* orthorhombic Ag2CuAl4 (Imm2): PET-OMat-S (machine-learned potential) bulk modulus 91 GPa
* monoclinic In3GaSb2Bi2 (C2): DFT-LDA calculated band gap 0.00 eV
* trigonal SnGeTe3 (P-31m), two-dimensional crystal, 2 layers thick: r²SCAN+rVV10 mean distance to the nearest neighbour 2.647 Å, height between the outermost atoms 11.20 Å, mean spacing of the layers 7.209 Å
* trigonal Co3Ni3Cu4 (P3m1), Zn_Ni (next to 6 Co and 6 Ni), 11.1% Zn substitution: r2SCAN meta-GGA lattice constant a 2.487 Å, lattice constant c 20.55 Å, mean distance from the doped site to its 12 nearest neighbours 2.510 Å, change in volume per atom 0.845 %
* tetragonal Cd4S3Se (P-4m2), V_Cd^× (next to 2 S and 2 Se), 32-atom simulation cell: r²SCAN+D4 (remark: doubtful: the moment doesn't fit the electron count, so bands are partly filled on this k-mesh) calculated widest gap near the Fermi level 1.410 eV, calculated gap between filled and empty levels 0.000 eV
* orthorhombic CdPbAsSb (I2_12_12_1): AM05 density of states within about 0.4 eV of the Fermi level 0.188 states/eV per atom
* tetragonal TiNiAl2 (P4/mmm), (110) face, 4.0 Å slab: PBEsol+SOC net moment 0.19 μB/atom
* BeCdO2 (I-42d), (110) surface, 4.9 Å film: HSE03 ionization energy 6.39 eV
* 6R-tantalum diselenide, Sr_Ta (site 1 of 2), 1 in every 8 substituted: HSE06+D3(BJ) density of states within about 0.4 eV of the Fermi level 0.332 states/eV per atom
* rhombohedral Pt3GaO8 (R-3m), Ga_Pt^×, 24-atom simulation cell: r²SCAN+D3(BJ) density of states within about 0.4 eV of the Fermi level 0.651 states/eV per atom
* Ti5Hf2C2N5 (P-1), O substituting for N (next to 6 Ti), 1 in 10: r2SCAN meta-GGA substitution energy -1.66 eV
* Ta3Mo5 (R3m), neutral Ta-on-Mo antisite (site 1 of 5), 32-atom cell, Ta-rich: r²SCAN+SOC defect formation energy -0.54 eV